* Ru(0001) with one hcp-bound O atom per four top-layer Ru atoms (2×2 periodicity), C atom (bonded to H, 2 C and Hf; one of 5 alike) of intact adsorbed HfCp(NMe2)3, 0.99 nm⁻² coverage: PBEsol ΔSCF on r²SCAN+rVV10 geometries (remark: not checked against measurements) core-level C 1s binding-energy shift (relative to C bonded to H, 2 C and Hf in gaseous HfCp(NMe2)3, after adding the adsorbate-free surface's work function) -0.07 eV
* Mo3Al (space group Pm-3n), interstitial B, most stable site, B next to 5 Mo and 2 Al: r2SCAN meta-GGA shortest B-Mo interatomic distance 1.94 Å, shortest B-Al interatomic distance 2.25 Å, d(B–nearest ideal Mo site) 1.52 Å